First-principles data

| crystal | symmetry | case | functional | remark | result |
|---|---|---|---|---|---|
| rhombohedral PdRh₂Sc₄ | R-3m, No. 166 | (10-11) facet, outermost layer Sc, subsurface Rh, Sc and Pd | r2SCAN meta-GGA | - | outward relaxation of surface Sc atoms relative to the slab center -0.07 Å |
| orthorhombic Sn₂ZnO₅ | Cmcm, No. 63 | Li atom occupying a Zn lattice site | r2SCAN with HSE06 band edges | - | (+/0) donor level above the valence band 0.80 eV; (+/0) donor level below the conduction band 1.94 eV; (0/-) acceptor level above the valence band 0.88 eV; (0/-) acceptor level below the conduction band 1.86 eV |
| orthorhombic ZnCa₂Si₃ | Fmmm, No. 69 | (111) facet, outermost layer ZnSi, subsurface 2 Ca | r2SCAN meta-GGA | - | isotropic surface stress f (tensile positive) 0.8 N/m |
| rhombohedral GaInO₃ | R-3, No. 148 | Si atom occupying a Ga lattice site | HSE06 hybrid DFT | - | (+/0) donor level above the valence band 3.40 eV; (+/0) donor level below the conduction band 0.02 eV |
| tetragonal ZnCa₂N₂ | I4/mmm, No. 139 | H interstitial, optimal growth conditions for forming the defect | r2SCAN with HSE06 band edges | - | formation energy E_f of the defect with charge +1 for a Fermi level at the top of the valence band -0.28 eV; formation energy E_f of the defect with charge -1 for a Fermi level at the top of the valence band 1.97 eV |
| sulvanite Cu3VS4 | P-43m | P on S's site, in the growth that favours it most | r2SCAN with HSE06 band edges | - | formation energy E_f of the defect with charge 0 for a Fermi level at the top of the valence band 1.07 eV; formation energy E_f of the defect with charge -1 for a Fermi level at the top of the valence band 2.01 eV |
| tetragonal In₅PdLa | P4/mmm, No. 123 | (001) facet, outermost layer half a layer of Pd, subsurface 2 In | r2SCAN meta-GGA | - | electron work function 4.11 eV |
| ZnO | - | interstitial Ga diffusion, charge state +3 | CCSD(T) embedded in RPA+ | In r2SCAN a form with the displaced host atom further from the guest, or the host further rearranged, lies up to 0.3 eV below the lowest compact form; this method missed its lab check | barrier height for (0 0 1) in-plane migration 1.49 eV |
| wurtsalt ZrZnN₂ | - | N interstitial | r2SCAN with HSE06 band edges | further charges may be stable | number of unpaired electrons in the +3 charge state 0.00; number of unpaired electrons in the +2 charge state 1; number of unpaired electrons in the +1 charge state 0.00; number of unpaired electrons in the -1 charge state 0.00; number of unpaired electrons in the -3 charge state 0.00 |
| ScHfN2 | R-3m | N migration by the vacancy mechanism, path: the easiest that leads in all three directions | r2SCAN on a learned potential's paths | - | activation energy for migration in all three dimensions 4.68 eV |
| monoclinic Ti₂PoSe₆ | C2/m, No. 12 | - | r2SCAN+rVV10 | - | calculated Eg^dir (with SOC) 0.38 eV |
| tetragonal InRh₂La₂ | P4/mbm, No. 127 | - | r2SCAN meta-GGA | - | V/N 23.4 Å³ per atom |